Calculated properties

Calculations on Au₃Ag₂Zn (Cmmm) (-0.5% uniaxial strain along [100]) with PBEsol yield a density of states N(E) averaged over approximately E_F ± 0.4 eV of 0.275 states/eV per atom, a ΔE vs. the undeformed cell of 0.032 meV atom⁻¹ and a uniaxial normal stress (compression negative) of -0.205 GPa.
Calculations on L12 TiPd₃ (+2.4% biaxial strain in the (111) plane, other dimensions held) with SevenNet-l3i5 (machine-learned potential) yield a ΔE vs. the undeformed cell of 19.20 meV atom⁻¹ and a half-trace of the in-plane stress tensor (compression negative) of 7.906 GPa.
With HSE06+D3, we obtain for C₂H₆N₄Se₂ (P2₁/c) a theoretical band gap of 2.19 eV.
With r2SCAN+rVV10, we obtain for SnTaNbTe₆ (Cm) an E_form of -0.34 eV/atom.
Calculations on Pb4GeS5 (I4) with PET-MAD-S 1.6 (machine-learned potential) yield a frequency of the lowest Γ-point optical mode (negative values denote imaginary frequencies) of -68.25 cm⁻¹.
With vdW-DF-C09, we obtain for La₂Ni₂Au (Cmmm) a density of states N(E) averaged over approximately E_F ± 0.2 eV of 0.803 states/eV per atom.
With HSE06+D3, we obtain for C₂₀H₂₈Se₄ (P1̄) (on the lattice of C20H28S4) an average nearest-neighbor distance ⟨d_NN⟩ of 1.197 Å and an average Se-site bond length (2 nearest neighbors) of 1.883 Å.
Calculations on PdPt₂Si₄ (R3̄m) (-1.6% biaxial strain in the (0001) plane) with PBEsol+DMFT yield a largest long-lived d-shell local moment in the paramagnetic state of 0.000 μB, a largest unscreened (instantaneous) d-shell local moment of 0.771 μB and a quasiparticle mass enhancement 1/Z of 1.005.
With HSE06, we obtain for Ca₂MgAg₄Ga₃ (P4̄m2) a density of states N(E) averaged over approximately E_F ± 0.2 eV of 0.377 states/eV per atom.
With r2SCAN, we obtain for ordered Ba₀.₅Sr₀.₅Ga₃Al₀.₅In₀.₅ (Imm2) (-1% biaxial strain in the (010) plane) a half-trace of the in-plane stress tensor (compression negative) of -0.888 GPa.
Calculations on Mg2Hg3Zn2S7 (R3m) with r2SCAN yield an electron effective mass of 0.15 m₀.
Calculations on Sn₄ZrSTe₉ (Cm) with rVV10 yield an E_form of -0.28 eV/atom.
Calculations on MgPbP₂ (I4̄2d) (+0.8% uniaxial strain along [001]) with PBEsol yield an electron effective mass of 0.06 m₀.
Calculations on PtTi (P4/mmm) with EAM (force field) yield an E − E(P213) of -106.3 meV atom⁻¹.
With HSE06, we obtain for ZnInGaSe₃Te (P1) (+2.4% uniaxial strain along [100], other dimensions held) a theoretical band gap of 1.91 eV.
With PBEsol, we obtain for UFeGa5 (I4/mmm) a D_calc of 9.153 g/cm³, an average nearest-neighbor distance ⟨d_NN⟩ of 2.586 Å, a unit-cell parameter a of 5.942 Å, a c lattice constant of 13.21 Å and an average Fe-site bond length (8 nearest neighbors) of 2.452 Å.
With HSE06, we obtain for ordered Pb₂CdO₂Br₀.₅Cl₁.₅ (P1) (+0.75% biaxial strain in the (010) plane) a theoretical minimum direct band gap of 3.423 eV and a directionally averaged hole effective mass (harmonic mean) of 1.355 m₀.
With OFR2, we obtain for ScInCS (P2/m) (+0.5% uniaxial strain along [001]) a density of states N(E) averaged over approximately E_F ± 0.2 eV of 0.145 states/eV per atom.
With PBEsol, we obtain for Mn₂CoInN (P4/mmm) (-2% biaxial strain in the (001) plane) a mean atomic volume of 11.0 A^3/atom.
With PBEsol, we obtain for RuCoPbO₆ (P3̄1c) an E_form of -1.03 eV/atom.
Calculations on C20H28S4 (P-1) with HSE06+D3 yield a theoretical minimum direct band gap of 2.294 eV and a directionally averaged hole effective mass (harmonic mean) of 1.658 m₀.
Calculations on VSi₄C₄Sn (Cm) (on the lattice of PbSi4C4Sn) with PBEsol yield an average nearest-neighbor distance ⟨d_NN⟩ of 1.969 Å and an average V-site bond length (4 nearest neighbors) of 2.353 Å.
Calculations on MnRh₄Au (P1̄) with r2SCAN yield a mean atomic volume of 14.4 A^3/atom.
With MVS, we obtain for perovskite FeTiO₃ (Pnma) (remark: not the ground state) a largest on-site spin moment of 3.772 μB. In the lab, FeTiO3 (R-3) shows an ordered moment of 4 μB (for Fe, approximate, neutron diffraction).